Relaxed structures from a DFT study of these cases:
- MoCl5 adsorbed on a full inhibitor layer of isopropanol (bound by iPrOH → C3H7O* + ½ H2; 5.0 per nm²) on bare TiN(100)
- the reaction MoCl5 → MoCl4* + Cl* at a full inhibitor layer of isopropanol (bound by iPrOH → C3H7O* + ½ H2; 5.0 per nm²) on bare TiN(100)
- the reaction [C3H7O]* + MoCl5 → Cl* + [C3H7O]MoCl4 at a full inhibitor layer of isopropanol (bound by iPrOH → C3H7O* + ½ H2; 5.0 per nm²) on bare TiN(100)
- MoCl5 adsorbed on a full inhibitor layer of isopropanol (bound by iPrOH → C3H7O* + ½ H2; 5.0 per nm²), less one molecule per cell, on bare TiN(100)
- the reaction [C3H7O]* + MoCl5 → Cl* + [C3H7O]MoCl4* at a full inhibitor layer of isopropanol (bound by iPrOH → C3H7O* + ½ H2; 5.0 per nm²), less one molecule per cell, on bare TiN(100)

They can include metastable forms and reference structures, such as a clean host or a free molecule. Learned potentials proposed many of the starting structures, and made any amorphous part.

A slab (C24Cl5H56MoN80O8Ti80, net moment 3 μB), relaxed in r2SCAN+rVV10 with the first 80 atoms held:
254
Lattice="13.3585 0 0 0 13.3585 0 0 0 27.5" pbc="T T F"
N 0 0 6
N 6.679 0 6
Ti 4.676 0.668 6
Ti 11.355 0.668 6
N 2.672 1.336 6
N 9.351 1.336 6
Ti 0.668 2.004 6
Ti 7.347 2.004 6
N 5.343 2.672 6
N 12.023 2.672 6
Ti 3.34 3.34 6
Ti 10.019 3.34 6
N 1.336 4.008 6
N 8.015 4.008 6
Ti 6.011 4.676 6
Ti 12.691 4.676 6
N 4.008 5.343 6
N 10.687 5.343 6
Ti 2.004 6.011 6
Ti 8.683 6.011 6
N 0 6.679 6
N 6.679 6.679 6
Ti 4.676 7.347 6
Ti 11.355 7.347 6
N 2.672 8.015 6
N 9.351 8.015 6
Ti 0.668 8.683 6
Ti 7.347 8.683 6
N 5.343 9.351 6
N 12.023 9.351 6
Ti 3.34 10.019 6
Ti 10.019 10.019 6
N 1.336 10.687 6
N 8.015 10.687 6
Ti 6.011 11.355 6
Ti 12.691 11.355 6
N 4.008 12.023 6
N 10.687 12.023 6
Ti 2.004 12.691 6
Ti 8.683 12.691 6
Ti 0 0 8.112
Ti 6.679 0 8.112
N 4.676 0.668 8.112
N 11.355 0.668 8.112
Ti 2.672 1.336 8.112
Ti 9.351 1.336 8.112
N 0.668 2.004 8.112
N 7.347 2.004 8.112
Ti 5.343 2.672 8.112
Ti 12.023 2.672 8.112
N 3.34 3.34 8.112
N 10.019 3.34 8.112
Ti 1.336 4.008 8.112
Ti 8.015 4.008 8.112
N 6.011 4.676 8.112
N 12.691 4.676 8.112
Ti 4.008 5.343 8.112
Ti 10.687 5.343 8.112
N 2.004 6.011 8.112
N 8.683 6.011 8.112
Ti 0 6.679 8.112
Ti 6.679 6.679 8.112
N 4.676 7.347 8.112
N 11.355 7.347 8.112
Ti 2.672 8.015 8.112
Ti 9.351 8.015 8.112
N 0.668 8.683 8.112
N 7.347 8.683 8.112
Ti 5.343 9.351 8.112
Ti 12.023 9.351 8.112
N 3.34 10.019 8.112
N 10.019 10.019 8.112
Ti 1.336 10.687 8.112
Ti 8.015 10.687 8.112
N 6.011 11.355 8.112
N 12.691 11.355 8.112
Ti 4.008 12.023 8.112
Ti 10.687 12.023 8.112
N 2.004 12.691 8.112
N 8.683 12.691 8.112
Ti 4.693 0.696 10.221
Ti 11.343 0.666 10.224
N 2.674 1.33 10.233
Ti 0.687 2.033 10.214
Ti 7.352 2.009 10.236
N 12.027 2.673 10.229
Ti 3.343 3.342 10.233
Ti 10.02 3.351 10.227
N 8.018 4.013 10.232
Ti 6.013 4.675 10.24
Ti 12.699 4.683 10.226
N 4.013 5.35 10.238
Ti 2.008 6.006 10.244
Ti 8.687 6.016 10.236
N 0.006 6.684 10.231
Ti 11.356 7.338 10.231
Ti 4.683 7.37 10.244
N 9.343 8.018 10.232
Ti 0.666 8.697 10.249
Ti 7.309 8.661 10.226
Ti 3.343 9.987 10.239
Ti 10.041 10.01 10.228
N 8.013 10.688 10.243
Ti 5.978 11.336 10.234
Ti 12.688 11.336 10.23
N 10.684 12.023 10.23
Ti 1.998 12.662 10.232
Ti 8.685 12.726 10.226
N 6.676 13.353 10.235
N 13.357 0.002 10.251
N 9.353 1.347 10.259
N 5.349 2.678 10.261
N 1.344 4.014 10.257
N 10.69 5.345 10.26
N 6.677 6.673 10.27
N 2.668 8.008 10.272
N 12.022 9.345 10.266
N 5.337 9.352 10.273
N 1.339 10.68 10.257
N 3.999 12.022 10.263
Ti 6.692 0.017 12.243
Ti 2.677 1.344 12.221
Ti 12.038 2.673 12.205
Ti 8.022 4.02 12.23
Ti 4.019 5.31 12.232
Ti -0.001 6.683 12.235
Ti 9.357 7.998 12.227
Ti 7.994 10.696 12.227
Ti 10.678 12.038 12.23
N 4.675 0.674 12.281
N 11.364 0.68 12.314
N 0.679 2.019 12.289
N 7.37 2.01 12.316
N 3.357 3.33 12.342
N 10.038 3.349 12.307
N 6.015 4.659 12.321
N 12.703 4.67 12.31
N 2.006 5.988 12.307
N 8.682 6.015 12.332
N 4.671 7.34 12.316
N 11.348 7.33 12.312
N 0.642 8.673 12.32
N 7.358 8.684 12.311
N 3.331 10.011 12.33
N 9.992 10.031 12.314
Ti 1.305 10.672 12.334
N 6.01 11.382 12.319
N 12.672 11.359 12.316
Ti 3.974 12.036 12.339
N 1.987 12.694 12.29
N 8.681 12.689 12.332
Ti 0.028 13.356 12.319
Ti 9.384 1.35 12.58
Ti 5.357 2.639 12.618
Ti 10.71 5.334 12.6
Ti 6.672 6.684 12.611
Ti 2.675 7.995 12.618
Ti 5.337 9.375 12.587
Ti 11.978 9.358 12.594
Ti 1.336 3.995 12.653
H 7.531 0.382 14.449
O 9.496 1.341 14.392
O 5.5 2.445 14.41
O 1.332 3.962 14.43
O 10.722 5.26 14.412
H 0.202 6.198 14.418
O 6.54 6.622 14.419
O 2.533 7.816 14.392
H 9.058 8.408 14.397
O 11.727 9.315 14.371
O 5.501 9.463 14.372
H 8.208 10.194 14.426
H 8.494 3.622 14.497
H 3.955 5.527 14.475
H 11.088 12.424 14.496
H 5.769 13.291 14.65
Cl 0.175 0.199 14.767
H 7.033 11.516 14.761
Cl 3.678 12.467 14.822
Cl 1.142 10.461 14.894
H 8.222 5.327 15.035
H 10.28 7.256 15.031
H 13.295 7.914 14.957
C 6.64 0.423 15.082
H 5.263 4.451 15.061
C 7.477 10.602 15.139
C 0.404 6.96 15.188
C 9.77 8.199 15.212
H 9.441 12.247 15.202
C 8.68 4.37 15.281
C 4.688 5.348 15.277
C 10.426 12.693 15.332
H 11.267 1.3 15.396
C 6.289 1.855 15.435
H 2.324 6.099 15.413
C 1.897 7.101 15.431
H 4.998 7.459 15.435
C 10.771 9.324 15.408
H 10.251 10.283 15.351
C 10.276 0.837 15.461
H 7.216 2.424 15.489
H 10.653 3.551 15.498
C 10.17 4.535 15.492
C 5.595 6.542 15.474
C 6.392 9.592 15.454
H 2.126 1.668 15.554
H 3.412 2.872 15.585
H 6.869 8.618 15.591
C 1.43 3.68 15.811
H 13.053 2.415 15.963
C 2.458 2.594 16.028
H 8.054 10.838 16.036
H 6.886 13.215 15.981
H 12.726 4.154 16.104
H 13.278 6.551 16.077
H 9.131 8.093 16.092
H 8.205 3.984 16.184
H 4.089 5.17 16.172
H 10.916 12.276 16.214
H 1.786 4.597 16.301
Mo 1.663 12.291 16.276
C 0.059 3.358 16.368
H 5.24 10.999 16.622
C 5.638 9.988 16.709
C 9.665 1.187 16.809
H 4.734 1.257 16.823
C 5.595 1.925 16.785
C 10.433 5.225 16.827
C 6.286 6.427 16.829
C 2.198 7.728 16.782
C 11.451 9.225 16.763
H 9.479 2.257 16.893
H 11.454 5.6 16.889
H 7.099 7.146 16.933
H 3.274 7.829 16.922
H 11.878 8.232 16.913
H 1.745 8.714 16.877
H 4.794 9.32 16.879
H 12.241 9.97 16.853
H 8.721 0.66 16.961
H 5.273 2.941 17.014
H 6.694 5.426 16.977
H 9.752 6.063 16.978
H 2.602 2.405 17.094
H 0.101 3.269 17.456
H 10.355 0.893 17.601
H 6.299 1.609 17.559
H 10.283 4.514 17.643
H 5.563 6.619 17.624
H 1.809 7.088 17.579
H 10.721 9.407 17.556
H 6.297 9.943 17.58
Cl 13.213 12.355 17.79
Cl 3.151 12.191 18.066

A slab (C24H56N80O8Ti80), relaxed in r2SCAN+rVV10 with the first 80 atoms held:
248
Lattice="13.3585 0 0 0 13.3585 0 0 0 25" pbc="T T F"
N 0 0 6
N 6.679 0 6
Ti 4.676 0.668 6
Ti 11.355 0.668 6
N 2.672 1.336 6
N 9.351 1.336 6
Ti 0.668 2.004 6
Ti 7.347 2.004 6
N 5.343 2.672 6
N 12.023 2.672 6
Ti 3.34 3.34 6
Ti 10.019 3.34 6
N 1.336 4.008 6
N 8.015 4.008 6
Ti 6.011 4.676 6
Ti 12.691 4.676 6
N 4.008 5.343 6
N 10.687 5.343 6
Ti 2.004 6.011 6
Ti 8.683 6.011 6
N 0 6.679 6
N 6.679 6.679 6
Ti 4.676 7.347 6
Ti 11.355 7.347 6
N 2.672 8.015 6
N 9.351 8.015 6
Ti 0.668 8.683 6
Ti 7.347 8.683 6
N 5.343 9.351 6
N 12.023 9.351 6
Ti 3.34 10.019 6
Ti 10.019 10.019 6
N 1.336 10.687 6
N 8.015 10.687 6
Ti 6.011 11.355 6
Ti 12.691 11.355 6
N 4.008 12.023 6
N 10.687 12.023 6
Ti 2.004 12.691 6
Ti 8.683 12.691 6
Ti 0 0 8.112
Ti 6.679 0 8.112
N 4.676 0.668 8.112
N 11.355 0.668 8.112
Ti 2.672 1.336 8.112
Ti 9.351 1.336 8.112
N 0.668 2.004 8.112
N 7.347 2.004 8.112
Ti 5.343 2.672 8.112
Ti 12.023 2.672 8.112
N 3.34 3.34 8.112
N 10.019 3.34 8.112
Ti 1.336 4.008 8.112
Ti 8.015 4.008 8.112
N 6.011 4.676 8.112
N 12.691 4.676 8.112
Ti 4.008 5.343 8.112
Ti 10.687 5.343 8.112
N 2.004 6.011 8.112
N 8.683 6.011 8.112
Ti 0 6.679 8.112
Ti 6.679 6.679 8.112
N 4.676 7.347 8.112
N 11.355 7.347 8.112
Ti 2.672 8.015 8.112
Ti 9.351 8.015 8.112
N 0.668 8.683 8.112
N 7.347 8.683 8.112
Ti 5.343 9.351 8.112
Ti 12.023 9.351 8.112
N 3.34 10.019 8.112
N 10.019 10.019 8.112
Ti 1.336 10.687 8.112
Ti 8.015 10.687 8.112
N 6.011 11.355 8.112
N 12.691 11.355 8.112
Ti 4.008 12.023 8.112
Ti 10.687 12.023 8.112
N 2.004 12.691 8.112
N 8.683 12.691 8.112
N 13.352 0.003 10.24
Ti 4.686 0.712 10.213
Ti 11.326 0.673 10.225
N 2.674 1.336 10.227
Ti 0.691 2.042 10.215
Ti 7.36 2.009 10.229
N 12.026 2.672 10.232
Ti 3.34 3.336 10.236
Ti 10.018 3.348 10.23
N 8.016 4.014 10.233
Ti 6.007 4.68 10.238
Ti 12.689 4.681 10.222
N 4.012 5.35 10.237
Ti 2.015 6.004 10.236
Ti 8.688 6.015 10.239
N 0.004 6.679 10.237
Ti 11.351 7.343 10.23
Ti 4.686 7.369 10.239
N 9.342 8.018 10.235
Ti 0.66 8.687 10.23
Ti 7.312 8.658 10.229
Ti 3.353 9.971 10.208
Ti 10.04 10.009 10.237
N 1.34 10.685 10.239
N 8.02 10.684 10.241
Ti 6.001 11.33 10.214
Ti 12.67 11.326 10.215
N 4.006 12.023 10.237
N 10.682 12.022 10.23
Ti 2.004 12.691 10.234
Ti 8.693 12.72 10.222
N 6.677 13.356 10.226
N 9.35 1.345 10.267
N 5.351 2.68 10.266
N 1.341 4.016 10.267
N 10.687 5.344 10.266
N 6.678 6.674 10.273
N 2.668 8.007 10.272
N 12.022 9.343 10.268
N 5.344 9.351 10.271
Ti 6.68 0.016 12.211
Ti 2.675 1.338 12.234
Ti 12.025 2.672 12.21
Ti 8.024 4.018 12.227
Ti 4.006 5.32 12.242
Ti 0.004 6.676 12.222
Ti 9.36 8.001 12.231
Ti 1.323 10.691 12.222
Ti 7.996 10.699 12.224
Ti 3.999 12.024 12.212
Ti 10.682 12.029 12.23
Ti 0.014 13.353 12.209
N 4.672 0.656 12.323
N 0.66 1.994 12.324
N 7.36 2.005 12.327
N 3.358 3.335 12.321
N 10.029 3.343 12.324
N 6.015 4.665 12.31
N 12.704 4.671 12.317
N 1.997 5.998 12.322
N 8.676 6.015 12.343
N 11.355 7.333 12.322
N 4.668 7.353 12.307
N 0.651 8.689 12.324
N 7.356 8.683 12.33
N 3.33 10.037 12.315
N 10.006 10.025 12.344
N 6.011 11.386 12.308
N 12.693 11.367 12.349
N 8.675 12.683 12.341
N 11.367 0.673 12.351
N 2 12.687 12.391
Ti 9.358 1.33 12.586
Ti 5.361 2.658 12.562
Ti 1.334 3.997 12.593
Ti 10.709 5.337 12.586
Ti 6.656 6.68 12.61
Ti 2.674 8.028 12.573
Ti 5.346 9.379 12.558
Ti 12.011 9.354 12.581
O 9.384 1.298 14.431
O 5.439 2.571 14.399
O 1.419 3.87 14.411
O 10.732 5.257 14.404
H 3.641 5.882 14.361
O 6.433 6.594 14.421
O 2.611 8.02 14.363
O 11.872 9.319 14.411
O 5.453 9.533 14.378
H 6.85 0.16 14.548
H 1.787 1.113 14.48
H 9.178 8.329 14.47
H 8.152 10.166 14.484
H 8.376 3.816 14.637
H 11.242 12.571 14.566
H 3.316 2.037 14.789
H 4.809 4.561 14.835
H 7.084 11.559 14.857
H 5.125 0.082 15.053
H 12.99 2.05 15.107
C 4.358 5.514 15.109
H 10.452 7.274 15.141
H 0.043 7.469 15.1
H 9.582 12.199 15.123
C 2.336 1.756 15.182
H 10.295 10.305 15.219
C 7.454 10.602 15.212
C 6.118 0.453 15.315
H 8.33 5.479 15.285
C 9.908 8.205 15.286
H 0.831 9.836 15.257
H 7.167 2.291 15.435
H 10.623 3.477 15.373
C 8.727 4.477 15.442
H 1.178 6.122 15.416
C 5.413 6.574 15.404
H 4.921 7.551 15.376
C 10.863 9.385 15.388
C 10.5 12.74 15.357
C 10.165 0.856 15.508
H 11.1 1.433 15.523
C 6.122 1.964 15.467
C 1.502 2.994 15.502
C 10.244 4.502 15.484
C 6.306 9.642 15.481
C 2.04 8.095 15.635
C 0.87 7.123 15.731
H 6.745 8.656 15.67
H 2.514 10.19 15.753
C 0.1 2.601 15.93
C 1.652 9.54 15.918
H 3.729 5.344 15.988
H 2.493 1.151 16.079
H 12.857 3.484 16.141
H 8.043 10.769 16.118
H 9.287 8.124 16.184
H 6.445 13.322 16.234
H 1.996 3.537 16.324
H 10.926 12.328 16.274
H 8.309 4.074 16.368
H 2.814 7.787 16.359
H 5.058 11.063 16.521
H 11.818 5.302 16.731
C 5.493 10.075 16.694
C 9.438 1.097 16.824
H 0.112 1.955 16.812
C 5.514 2.384 16.799
C 10.753 5.078 16.801
C 6.03 6.349 16.779
H 0.5 7.067 16.759
C 11.493 9.455 16.772
H 12.219 10.268 16.816
H 8.542 0.474 16.88
H 4.51 1.973 16.92
H 9.139 2.141 16.915
H 5.448 3.469 16.865
H 6.444 5.344 16.859
H 4.679 9.371 16.869
H 6.838 7.059 16.969
H 12.009 8.522 17.005
H 1.313 9.659 16.95
H 10.226 6 17.053
H 10.727 9.628 17.531
H 6.135 2.024 17.623
H 10.597 4.362 17.612
H 5.272 6.475 17.555
H 6.116 10.118 17.591
H 10.085 0.846 17.667

A slab (C24H56N80O8Ti80), relaxed in r2SCAN+rVV10 with the first 80 atoms held:
248
Lattice="13.3585 0 0 0 13.3585 0 0 0 25" pbc="T T F"
N 0 0 6
N 6.679 0 6
Ti 4.676 0.668 6
Ti 11.355 0.668 6
N 2.672 1.336 6
N 9.351 1.336 6
Ti 0.668 2.004 6
Ti 7.347 2.004 6
N 5.343 2.672 6
N 12.023 2.672 6
Ti 3.34 3.34 6
Ti 10.019 3.34 6
N 1.336 4.008 6
N 8.015 4.008 6
Ti 6.011 4.676 6
Ti 12.691 4.676 6
N 4.008 5.343 6
N 10.687 5.343 6
Ti 2.004 6.011 6
Ti 8.683 6.011 6
N 0 6.679 6
N 6.679 6.679 6
Ti 4.676 7.347 6
Ti 11.355 7.347 6
N 2.672 8.015 6
N 9.351 8.015 6
Ti 0.668 8.683 6
Ti 7.347 8.683 6
N 5.343 9.351 6
N 12.023 9.351 6
Ti 3.34 10.019 6
Ti 10.019 10.019 6
N 1.336 10.687 6
N 8.015 10.687 6
Ti 6.011 11.355 6
Ti 12.691 11.355 6
N 4.008 12.023 6
N 10.687 12.023 6
Ti 2.004 12.691 6
Ti 8.683 12.691 6
Ti 0 0 8.112
Ti 6.679 0 8.112
N 4.676 0.668 8.112
N 11.355 0.668 8.112
Ti 2.672 1.336 8.112
Ti 9.351 1.336 8.112
N 0.668 2.004 8.112
N 7.347 2.004 8.112
Ti 5.343 2.672 8.112
Ti 12.023 2.672 8.112
N 3.34 3.34 8.112
N 10.019 3.34 8.112
Ti 1.336 4.008 8.112
Ti 8.015 4.008 8.112
N 6.011 4.676 8.112
N 12.691 4.676 8.112
Ti 4.008 5.343 8.112
Ti 10.687 5.343 8.112
N 2.004 6.011 8.112
N 8.683 6.011 8.112
Ti 0 6.679 8.112
Ti 6.679 6.679 8.112
N 4.676 7.347 8.112
N 11.355 7.347 8.112
Ti 2.672 8.015 8.112
Ti 9.351 8.015 8.112
N 0.668 8.683 8.112
N 7.347 8.683 8.112
Ti 5.343 9.351 8.112
Ti 12.023 9.351 8.112
N 3.34 10.019 8.112
N 10.019 10.019 8.112
Ti 1.336 10.687 8.112
Ti 8.015 10.687 8.112
N 6.011 11.355 8.112
N 12.691 11.355 8.112
Ti 4.008 12.023 8.112
Ti 10.687 12.023 8.112
N 2.004 12.691 8.112
N 8.683 12.691 8.112
N 13.351 0.002 10.238
Ti 4.687 0.713 10.214
Ti 11.326 0.672 10.222
N 2.673 1.335 10.225
Ti 0.69 2.041 10.21
Ti 7.358 2.009 10.233
N 12.025 2.672 10.231
Ti 3.339 3.337 10.238
Ti 10.017 3.35 10.229
N 8.015 4.014 10.235
Ti 6.006 4.677 10.242
Ti 12.692 4.68 10.22
N 4.012 5.349 10.239
Ti 2.016 6.003 10.239
Ti 8.686 6.015 10.237
N 0.005 6.679 10.236
Ti 11.351 7.345 10.228
Ti 4.687 7.368 10.241
N 9.342 8.018 10.234
Ti 0.661 8.686 10.23
Ti 7.312 8.659 10.228
Ti 3.354 9.971 10.208
Ti 10.039 10.01 10.236
N 1.34 10.684 10.239
N 8.019 10.685 10.24
Ti 6.001 11.331 10.216
Ti 12.67 11.324 10.215
N 4.006 12.023 10.238
N 10.682 12.022 10.228
Ti 2.003 12.69 10.232
Ti 8.692 12.72 10.222
N 6.677 13.357 10.228
N 9.349 1.346 10.267
N 5.349 2.68 10.269
N 1.341 4.016 10.268
N 10.688 5.345 10.264
N 6.678 6.673 10.274
N 2.668 8.006 10.273
N 12.022 9.344 10.267
N 5.344 9.351 10.272
Ti 6.682 0.018 12.217
Ti 2.668 1.335 12.229
Ti 12.027 2.672 12.206
Ti 8.022 4.016 12.228
Ti 4.004 5.321 12.243
Ti 0.007 6.676 12.221
Ti 9.361 8.003 12.23
Ti 1.322 10.692 12.222
Ti 7.996 10.701 12.224
Ti 4 12.023 12.212
Ti 10.683 12.028 12.228
Ti 0.012 13.352 12.206
N 4.67 0.654 12.324
N 11.37 0.673 12.343
N 0.659 1.992 12.317
N 7.359 2.007 12.337
N 3.351 3.334 12.327
N 10.031 3.345 12.323
N 6.012 4.661 12.315
N 12.708 4.67 12.314
N 1.996 5.997 12.325
N 8.678 6.014 12.341
N 11.356 7.335 12.317
N 4.67 7.353 12.309
N 0.651 8.689 12.326
N 7.357 8.684 12.328
N 3.331 10.038 12.316
N 10.006 10.026 12.341
N 6.011 11.386 12.309
N 12.693 11.366 12.348
N 8.675 12.684 12.343
N 1.999 12.688 12.39
Ti 9.368 1.331 12.574
Ti 5.351 2.655 12.581
Ti 1.329 3.993 12.612
Ti 10.71 5.34 12.575
Ti 6.662 6.68 12.607
Ti 2.676 8.03 12.572
Ti 5.349 9.378 12.56
Ti 12.01 9.352 12.579
O 9.449 1.296 14.424
O 5.391 2.557 14.415
O 1.396 3.855 14.427
O 10.758 5.289 14.391
H 3.681 5.925 14.371
O 6.462 6.596 14.419
O 2.62 8.028 14.363
H 9.139 8.377 14.446
O 11.861 9.315 14.41
O 5.46 9.532 14.381
H 8.152 10.207 14.481
H 11.264 12.49 14.503
H 7.039 0.32 14.561
H 3.007 1.652 14.598
H 1.262 1.179 14.692
H 8.464 3.782 14.692
H 7.061 11.589 14.831
H 4.805 4.576 14.871
H 5.322 0.027 15.04
C 4.382 5.548 15.13
H 10.397 7.282 15.09
H 0.054 7.483 15.14
C 2.091 1.665 15.208
H 0.82 9.841 15.24
H 10.295 10.313 15.227
C 7.446 10.642 15.201
H 9.634 12.238 15.202
C 6.265 0.504 15.319
H 11.297 1.413 15.293
H 8.385 5.454 15.313
C 9.87 8.22 15.255
C 10.592 12.743 15.333
C 10.336 0.881 15.425
H 10.743 3.525 15.39
H 1.205 6.148 15.43
C 5.463 6.577 15.42
H 4.989 7.564 15.423
C 10.846 9.381 15.382
C 6.082 2 15.506
C 8.808 4.464 15.481
C 10.324 4.536 15.493
C 6.311 9.669 15.482
H 7.08 2.452 15.55
C 1.726 3.101 15.565
C 2.055 8.124 15.636
H 6.763 8.691 15.689
H 2.508 10.224 15.698
C 0.895 7.144 15.755
C 1.655 9.57 15.894
H 2.606 3.566 16.031
H 3.747 5.416 16.011
H 2.315 1.085 16.106
H 13.031 2.714 16.095
H 8.031 10.83 16.105
H 6.634 0.037 16.235
H 9.251 8.129 16.152
H 11.071 12.359 16.236
H 8.417 4.072 16.423
H 2.836 7.837 16.362
C 0.567 3.149 16.549
H 5.055 11.095 16.507
H 11.892 5.423 16.675
C 5.495 10.111 16.689
C 9.769 1.221 16.798
H 4.388 1.783 16.836
C 5.348 2.304 16.805
H 0.344 4.181 16.818
C 10.843 5.152 16.787
H 6.455 5.277 16.839
C 6.104 6.308 16.776
H 0.544 7.083 16.79
C 11.469 9.415 16.77
H 12.214 10.208 16.831
H 9.51 2.275 16.862
H 5.162 3.373 16.903
H 6.961 6.966 16.942
H 4.683 9.404 16.871
H 1.333 9.711 16.928
H 8.866 0.633 16.98
H 10.278 6.049 17.046
H 11.958 8.465 16.993
H 0.802 2.593 17.459
H 10.702 9.596 17.528
H 10.496 0.992 17.581
H 10.75 4.44 17.611
H 5.379 6.477 17.577
H 6.116 10.166 17.586
H 5.945 1.976 17.659
